First-principles data

With r2SCAN meta-GGA, we obtain for a neutral vacant Fe site (VFe) in YFePdSi₂ (space group No. 119) (calculated in a cell of 25 atoms) an average outward displacement of the defect's nearest neighbors of 0.036 Å and a maximum change in position of a host atom of 0.043 Å.
With r2SCAN meta-GGA, we obtain for a neutral N vacancy in Zr3CN (space group R3m) (35-atom cell) an average outward displacement of the defect's nearest neighbors of 0.072 Å and a maximum change in position of a host atom of 0.080 Å.
With r2SCAN meta-GGA, we obtain for a neutral vacant As site (VAs) in Cs₄Au₂AsBi (space group No. 38) (calculated in a cell of 32 atoms) an average outward displacement of the defect's nearest neighbors of -0.222 Å and a maximum change in position of a host atom of 0.276 Å.
Calculations on neutral antisite Nb on the Au sublattice (NbAu) in NbAu₂ (space group No. 139) (calculated in a cell of 27 atoms) with r2SCAN meta-GGA yield an average outward displacement of the defect's nearest neighbors of -0.015 Å and a maximum change in position of a host atom of 0.058 Å.
With r2SCAN+D3(BJ), we obtain for a neutral S-on-Hf antisite (site 1 of 2) in Hf2TaS3Se3 (space group P3m1) (36-atom cell) an average outward displacement of the defect's nearest neighbors of -0.006 Å and a maximum change in position of a host atom of 0.185 Å.
With r2SCAN meta-GGA, we obtain for a neutral In-on-Ir antisite in Ba3Ir4In4 (space group I-42m) (33-atom cell) an average outward displacement of the defect's nearest neighbors of 0.107 Å and a maximum change in position of a host atom of 0.197 Å.
Calculations on a neutral Mo vacancy (next to 2 S and 4 Se) in Mo3ReS6Se2 (space group Pmm2) (24-atom cell) with r2SCAN+D3(BJ) yield an average outward displacement of the defect's nearest neighbors of -0.068 Å and a maximum change in position of a host atom of 0.137 Å.
With r2SCAN meta-GGA, we obtain for a neutral vacant P site (VP) (site 3 of 5) in In₃Al₃P₅As (space group No. 25) (calculated in a cell of 24 atoms) an average outward displacement of the defect's nearest neighbors of -0.080 Å and a maximum change in position of a host atom of 0.753 Å.
With r2SCAN meta-GGA, we obtain for neutral antisite W on the Ta sublattice (WTa) (12-fold site) in Ta₂NbW₅ (space group No. 25) (calculated in a cell of 32 atoms) an average outward displacement of the defect's nearest neighbors of -0.023 Å and a maximum change in position of a host atom of 0.027 Å.
With r2SCAN meta-GGA, we obtain for a neutral Si vacancy (site 3 of 6) in V2Co3NiSi6 (space group R3m) (36-atom cell) an average outward displacement of the defect's nearest neighbors of -0.104 Å and a maximum change in position of a host atom of 0.218 Å.
Calculations on a neutral vacant Rh site (VRh) (site 1 of 3) in La₂ZrRh₄Sb₃ (space group No. 115) (calculated in a cell of 30 atoms) with r2SCAN meta-GGA yield an average outward displacement of the defect's nearest neighbors of -0.157 Å and a maximum change in position of a host atom of 0.162 Å.
Calculations on neutral antisite As on the Sb sublattice (AsSb) (site 1 of 2) in In₄AsSb₃ (space group No. 121) (calculated in a cell of 32 atoms) with r2SCAN meta-GGA yield an average outward displacement of the defect's nearest neighbors of -0.130 Å and a maximum change in position of a host atom of 0.131 Å.
Calculations on a neutral vacant Zn site (VZn) (site 4 of 5) in Cd₃Zn₅S₅Se₃ (space group No. 8) (calculated in a cell of 32 atoms) with r2SCAN meta-GGA yield an average outward displacement of the defect's nearest neighbors of 0.019 Å and a maximum change in position of a host atom of 0.102 Å.
Calculations on a neutral Mg vacancy (next to 1 As and 3 P) in CaMg2PAs (space group P3m1) (30-atom cell) with r2SCAN meta-GGA yield an average outward displacement of the defect's nearest neighbors of 0.133 Å and a maximum change in position of a host atom of 0.219 Å.
Calculations on a neutral vacant Te site (VTe) (site 3 of 3) in Mg₂Cd₂SeTe₃ (space group No. 160) (calculated in a cell of 32 atoms) with HSE06 hybrid DFT yield an average outward displacement of the defect's nearest neighbors of -0.134 Å and a maximum change in position of a host atom of 1.212 Å.
With r2SCAN meta-GGA, we obtain for neutral antisite Au on the Pt sublattice (AuPt) (next to 2 Au and 10 Pt) in Pt₈Au (space group No. 139) (calculated in a cell of 27 atoms) an average outward displacement of the defect's nearest neighbors of 0.009 Å and a maximum change in position of a host atom of 0.022 Å.